DFT results

formula  system  method  remark  infrared band strength per cell, summed over the two in-plane axes [km/mol]
(101)-oriented alpha-cristobalite SiO2 with 4.9 Q3 Si-OH surface sites per nm²  band of the bend of OH bonded to Ta (one mode per cell) at the reacting site after the step Ta-O-H* + HfCl4 → Ta-O-HfCl3* + HCl (earlier: TaCl5 binds at O-H and loses Cl as HCl, then H2O replaces the grafted group's Cl with OH, releasing HCl (four times)), 1.6 nm² supercell  PBEsol  not checked against measurements; the product may have lower forms; rough, from few k-points  120